DFT results

Within r2SCAN, Ca5S4Se (space group I4/mmm, #139) is found to have an elastic Debye temperature of 437.0 K.

Within PBEsol, Ti2Pd2GeSi (space group R3m, #160) (ε_biax = +1.2% in the (0001) plane) is found to have a lowest optical phonon at the zone centre (negative if imaginary) of 62.30 cm⁻¹.

Within HSE12s, Pt3PdSi2 (space group C222, #21) is found to have a density of states within about 0.2 eV of the Fermi level of 0.220 states/eV per atom.

Within r2SCAN, Pb3SrNb2O9 (space group P-3m1, #164) (keeping the Ba3SrNb2O9 lattice) (remark: without LO-TO splitting) is found to have a highest zone-center phonon frequency of 869 cm-1.

Ca2AlSi3 (space group Imm2, #44) was studied in PBEsol, where its lowest optical phonon at the zone centre (negative if imaginary) equals 105.2 cm⁻¹, its electron-phonon coupling constant λ equals 0.545 and its electrons' mean free path at 300 K equals 5.570 nm.

NaMgAs (space group P4/nmm) was studied in r2SCAN, where its formation energy equals -0.80 eV/atom.

BaPd2Sn2 (space group C2/m, #12) (ε_[100] = +0.8%, uniaxial) was studied in r2SCAN, where its lattice constant a equals 11.69 Å, its lattice constant b equals 4.734 Å, its lattice constant c equals 4.930 Å, its density equals 7.675 g/cm³, its mean distance to the nearest neighbour equals 2.815 Å and its shortest distance from Pd to its first shell of neighbours equals 2.678 Å.

CaAgZnSi2 (space group I-4m2) (-1.5% biaxial strain in the (001) plane) was studied in PET-OMat-S (machine-learned potential), where its energy relative to the unstrained cell equals 3.704 meV/atom and its mean in-plane stress, positive in tension equals -2.140 GPa.

Within SevenNet-0 (machine-learned potential), PtPd2 (space group P-3m1, #164) (ε_biax = +1% in the (0001) plane) is found to have a volume of 15.7 Å³/atom.

Within PBEsol, Ta2O5 (space group Cmmm, #65) (P2/m before relaxation) (remark: without LO-TO splitting) is found to have a highest zone-center phonon frequency of 849 cm-1.

Within LDA, Al3P2As (space group I-4m2, #119) (ε_biax = +2% in the (001) plane) is found to have a volume of 21.2 Å³/atom.

Within HSE06, HfMoS3Te (space group P3m1, #156) (ε_biax = +1.6% in the (0001) plane) is found to have a theoretical band gap of 0.00 eV.

Within SOGGA, LiNbO2 (space group P63/mmc) (+2% biaxial strain in the (10-10) plane, other dimensions held) is found to have a static dielectric constant of 16.0.

Within CHGNet 0.3.0 (machine-learned potential), L21 FeCo2Ga (ε_[111] = +1.5%, uniaxial) is found to have an energy relative to the unstrained cell of 1.449 meV/atom and a uniaxial stress, positive in tension of 2.562 GPa.

Within HSE06+BSE, SrTiP2O8 (space group C2/m, #12) is found to have a binding energy of the lowest direct exciton of 1.158 eV, an energy of the lowest bright exciton of 3.402 eV and a refractive index at 589 nm with excitons of 1.942.

Within PBEsol, ScIn2N3 (space group P-3m1, #164) (-2.25% (0001) biaxial strain, out-of-plane dimension fixed) (remark: without LO-TO splitting) is found to have a highest zone-center phonon frequency of 624 cm-1.